First-principles data

According to PBEsol ΔSCF on r2SCAN+rVV10 geometries, a C atom (in C4H13N2Sn; bonded to 3 H and N; one of 4 alike) of the adsorbed product of the step O-Sn(NMe2)3* → O-SnH(NMe2)2* + MeN=CH2 (earlier: Sn(NMe2)4 binds at O-H and loses NMe2 as HNMe2) on hydroxylated α-cristobalite SiO2(101) (single silanols, 4.9 OH/nm²) (at a coverage of 0.61/nm²) (remark: its lab check passed, but had no case like this; the product may have lower forms) has a binding energy Eb of the carbon 1s level with respect to the vacuum level of the surface without adsorbates (calibrated to one measured line) of 291.56 eV.